Simulation summary

* BN (F-43m), interstitial Mn: HSE06 shortest Mn–B bond length, q = +2 1.81 angstrom, shortest Mn–B bond length, q = +1 1.78 angstrom, shortest Mn–B bond length, q = 0 1.78 angstrom, shortest Mn–B bond length, q = -1 1.81 angstrom